First-principles data

the gas-phase protolysis Sc(acac)3 + HCl → Sc(acac)2Cl + Hacac (Hacac: acetylacetone (enol), acac: acetylacetonate) was studied in ωB97M-V//ωB97X-D3(BJ), where its transmission coefficient κ (Eckart tunneling, highest TS, 100 °C) equals 1, its transmission coefficient κ (Eckart tunneling, highest TS, 200 °C) equals 1, its transmission coefficient κ (Eckart tunneling, highest TS, 300 °C) equals 1 and its transmission coefficient κ (Eckart tunneling, highest TS, 400 °C) equals 1.